Simulation summary

cubic AsRhZr [F-43m, #216] by DFT-r2SCAN → ε(0) 21.4